| Compound | Space group | Functional | Result |
|---|---|---|---|
| RbNp2Cl7 | #65 | r²SCAN+rVV10 | volume magnetization μ0M 0.29 T |
| V4WIr5 | #123 | DFT (r2SCAN) | volume magnetization μ0M 0.14 T; P(EF) -1 % |
| TiV2Ir5 | #55 | DFT (r2SCAN) | volume magnetization μ0M 0.092 T; P(EF) 31 % |
| Mn2TaAl | #225 | DFT (r2SCAN) | volume magnetization μ0M 0.92 T; P(EF) 9 % |
| K4La3PuS8 | R-3m | r²SCAN+rVV10 | volume magnetization μ0M 0.13 T |
| rhombohedral cerium(III) oxyfluoride | - | r²SCAN+U | volume magnetization μ0M 0.25 T |
| LaGdV2O8 | #119 | DFT (r2SCAN) | volume magnetization μ0M 0.47 T |
| Rb2LaCeS4 | #10 | r²SCAN+rVV10 | volume magnetization μ0M 0.049 T |
| Mn4CrSe8 | #166 | DFT (r2SCAN) | volume magnetization μ0M 0.75 T; P(EF) 100 % |
| V6MoCr5 | #65 | DFT (r2SCAN) | volume magnetization μ0M 0.26 T; P(EF) -38 % |
| FeRu2(CO)6Cl6·3H2O | #2 | r²SCAN+U+rVV10 | volume magnetization μ0M 0.10 T |
| Sr2IO6 | #128 | DFT (r2SCAN) | volume magnetization μ0M 0.087 T; P(EF) -95 % |
| ScMg4Zr2 | #139 | DFT (r2SCAN) | volume magnetization μ0M 0.043 T; P(EF) 26 % |
| HfFePt2 | P4/mmm | DFT (r2SCAN) | volume magnetization μ0M 0.40 T; P(EF) -49 % |
| Ni12RhGa3 | P4/mmm | DFT (r2SCAN) | volume magnetization μ0M 0.41 T; P(EF) -42 % |
| MnFe6Al | #65 | DFT (r2SCAN) | volume magnetization μ0M 1.23 T; P(EF) -66 % |